First-principles data

intermetallic TiV<sub>2</sub> (P6/mmm, #191) | r2SCAN (remark: the magnetic order is undecided) | lowest energy among non-FM spin configurations, referenced to FM: 3 meV per magnetic atom
Cr<sub>2</sub>(PO<sub>4</sub>)(P<sub>2</sub>O<sub>7</sub>) (C2/c, #15) | r2SCANh | lowest energy among non-FM spin configurations, referenced to FM: 2 meV per magnetic atom
orthorhombic CaVO3 (Pnma) | HSE06 | lowest energy among non-FM spin configurations, referenced to FM: -22 meV per magnetic atom